We ran r²SCAN+rVV10 on Na2LiNbSe4 (space group C2) and found that its net spin moment is 0.00 μB/atom. We ran DFT-r2SCAN on NaIn(CO3)2 (space group P21/c) and found that its net spin moment is 0.00 μB/atom. We ran DFT-r2SCAN on hexagonal delafossite copper scandium oxide and found that its net spin moment is 0.00 μB/atom. When Br₂Cl₃Nb (space group C2/m, no. 12) is calculated with r²SCAN+rVV10, the net spin moment is 0.00 μB/atom. We ran DFT-r2SCAN on MoN₃Rb₃ (space group C2/m, no. 12) and found that its net spin moment is 0.00 μB/atom. When rhenium pentoxide (space group P6/mmm, no. 191) is calculated with DFT-r2SCAN, the net spin moment is 0.00 μB/atom. We ran DFT-HSE06 on As₅CdCuGeSi₂ (space group P1, no. 1) and found that its net spin moment is 0.00 μB/atom. We ran DFT-r2SCAN on B₂LuMn₂Tc (space group Cmmm, no. 65) and found that its net spin moment is 1.01 μB/atom.